gaseous PH(NEt2)2, name: bis(diethylamino)phosphine; ωB97X-D3(BJ); q_Hirshfeld(P) 0.14 e; Hirshfeld charge q of the H atom bonded only to the central P -0.02 e; Hirshfeld charge on each diethylamido ligand -0.06 e